Simulation summary

clean TiN (100) facet, bis(N,N'-diisopropylacetamidinato)manganese adsorbed, 1.78 nm² of surface per supercell by r²SCAN+rVV10 -> adsorption-induced change in cell dipole moment, positive with the positive end outward 0.58 e Å, change in work function upon adsorption -0.61 eV, zero-point energy correction to the adsorption energy 0.08 eV, harmonic-limit adsorption entropy at 250 °C, 1 bar -301 J/(mol K)
a-SiO2 (4.1 OH/nm²), reaction O-H* + HfCl4 → O-HfCl3* + HCl at a full inhibitor layer of benzoic acid (bound by PhCOOH + OH* → C7H5O2* + H2O; 3.4 per nm²), less one molecule per cell,, A = 1.45 nm², P = 10 Pa by transition-state theory on ωB97M-V//r²SCAN+rVV10 (remark: not checked against measurements; one patch of a glass that a learned potential made; the slab has a lower form; with estimated vibrations) -> Ea(from adsorbed state, 250 °C) in the Arrhenius rate law 1.08 eV, base-10 logarithm of the unimolecular rate constant from the adsorbed state in s⁻¹ at 250 °C 2.7, log10 of the backward rate constant (s⁻¹) at 250 °C 11.8, log10 of the reaction probability at 250 °C -0.1
W(110), with half a layer of O in threefold hollows (2×1), reaction [C2H6N]* + Ru(EtCp)2 → EtCp* + [C2H6N]Ru(EtCp) (Ru(EtCp)2 = bis(ethylcyclopentadienyl)ruthenium) at a full inhibitor layer of (dimethylamino)trimethylsilane (bound by SiMe3(NMe2) → SiC3H9* + C2H6N*; 1.2 per nm²), 1.70 nm² cell, gas at 10 Pa by transition-state theory on rev-vdW-DF2//r²SCAN+rVV10 (remark: not checked against measurements; an inhibitor lifts off the surface, over an unknown barrier; from a constrained structure, not a true saddle; with estimated vibrations) -> base-10 logarithm of the unimolecular rate constant from the adsorbed state in s⁻¹ at 250 °C -22.7
amorphous HfO2 with 6.7 OH per nm², carrying the product of Mo(cht)(CO)3 → Mo(cht)(CO)2* + CO, reaction Mo(cht)(CO)2* + H2 → MoH(cht)(CO)2* + H* (with that H on an atom that held the fragment, with further changes of bonds), 1.19 nm² cell by optB88-vdW//r²SCAN+rVV10 (remark: not checked against measurements; one patch of a glass that a learned potential made; other bonds change too; the precursor's own reaction is doubtful; the reference surface relaxed to a lower form; the surface rearranged as it relaxed) -> energy change of reaction from isolated reactants to adsorbed products 0.41 eV
bare ruthenium(0001), reaction Ru(EtCp)2 → C14H17Ru* + H* (by C-H scission; Ru(EtCp)2 = bis(ethylcyclopentadienyl)ruthenium) at a full inhibitor layer of (diethylamino)trimethylsilane (bound by SiMe3(NEt2) → SiC7H18N* + ½ H2; 1.9 per nm²), less one molecule per cell,, A = 1.57 nm², P = 10 Pa by transition-state theory on optB88-vdW//r²SCAN+rVV10 (remark: not checked against measurements; an unconfirmed saddle; the inhibitors move aside, over an unknown barrier; with estimated vibrations) -> Ea(from adsorbed state, 250 °C) in the Arrhenius rate law 0.97 eV, base-10 logarithm of the unimolecular rate constant from the adsorbed state in s⁻¹ at 250 °C 3.7, log10 of the backward rate constant (s⁻¹) at 250 °C 7.3, log10 of the reaction probability at 250 °C 0.0